Calculated properties

Within HSE06//r²SCAN+rVV10, GaN(0001), with NH2 on three in four of the top Ga atoms and NH3 on the rest, after adsorbing 5.7 HF per nm² (1.05 nm² cell) (remark: the polar slab has an unscreened field) is found to have a valence band maximum of the slab's upper half relative to vacuum of -6.17 eV and a lowest empty level of the top half of the slab, measured from vacuum of -1.99 eV. Within HSE06//r²SCAN+rVV10, a rearranged model of amorphous Ta₂O₅ with OH termination in which bromine replaces 0.8 OH groups per square nanometer (A = 1.27 nm² per surface cell) (remark: one patch of a glass that a learned potential made; the starting surface has a lower form) is found to have a valence band maximum of the slab's upper half relative to vacuum of -7.31 eV and a lowest empty level of the top half of the slab, measured from vacuum of -2.97 eV. Within r²SCAN+rVV10, H-covered 4H-SiC(11-20) (bare starting surface, 11.2 H nm⁻²) (A = 1.07 nm² per surface cell) (remark: this method missed its lab check on level shifts) is found to have a valence band maximum of the slab's upper half relative to vacuum of -5.33 eV and a lowest empty level of the top half of the slab, measured from vacuum of -2.94 eV. Within r²SCAN+rVV10, fluorinated MgO(111) (13.1 nm⁻² bridging F) after adsorption of 4.4 nm⁻² HF (A = 0.92 nm² per surface cell) (remark: a rebuilt layer, which a real surface needn't reach) is found to have a valence band maximum of the slab's upper half relative to vacuum of -7.01 eV and a lowest empty level of the top half of the slab, measured from vacuum of -1.55 eV.